Simulation summary

RPBE//rev-vdW-DF2 run on bond-breaking step that turns adsorbed CH3 into adsorbed CH2 plus hydrogen adatom on Al/Co-terminated CoAl(110) finished: barrier height from the adsorbed reactant to the transition state = 0.44 eV
RPBE//rev-vdW-DF2 run on CH2CHCHCH(a) → CH2CHCCH(a) + H(a) on the Ru(10-15) facet finished: barrier height from the adsorbed reactant to the transition state = 0.36 eV
RPBE//rev-vdW-DF2 run on the reaction BHN(C(CH3)(NCH(CH3)2))(CH(CH3)2)* → BN(C(CH3)(NCH(CH3)2))(CH(CH3)2)* + H* on Cu(111) finished: barrier height from the adsorbed reactant to the transition state = 0.29 eV
r²SCAN+rVV10//rev-vdW-DF2 run on the reaction SiCl3N(CH3)2* → SiCl2N(CH3)2* + Cl* on Si-terminated NiSi2(111) (remark: the same calculation in rev-vdW-DF2 missed its lab check) finished: barrier height from the adsorbed reactant to the transition state = 0.84 eV, TS energy vs. gas-phase reactant = 0.21 eV